Simulation summary

Calculations on Sb adatom at a close-packed Ag(100) step with r2SCAN+rVV10 yield a distance to the nearest Ag atom (at the step's foot) of 2.80 Å, a Bader charge (at the step's foot) of -0.04 e and a magnitude of its Hirshfeld spin moment (at the step's foot) of 0.00 μB.